First-principles data

According to HSE06 ΔSCF on r2SCAN geometries, a Zn atom (neighbours O at 1.89, 2.16, 2.19 and 2.29 Å; H at 1.63 Å; nearest metal In at 2.92 Å; 1.63 Å from the defect) at interstitial H (charge -1; as H on metal; nearest metals Zn at 1.6 Å, In at 2.0 Å, Zn at 3.2 Å, Zn at 3.3 Å and In at 3.7 Å) in amorphous InGaZnO4 of low density (5.53 g/cm³) (remark: not checked against measurements; a learned potential made the glass; usually not the lowest form at this charge; without the cell's charged background, about 0.2 eV higher per unit of positive charge) has a ΔBE(Zn 2p) relative to the Zn mean in the defect-free film of -0.09 eV.